Simulation summary

Calculations on Mg2Rh (#139) with r²SCAN yield a room-temperature resistivity of 6 micro-ohm cm.

Calculations on N4NaTi3 (#166) with GGA-PBEsol yield a room-temperature resistivity of 209 micro-ohm cm.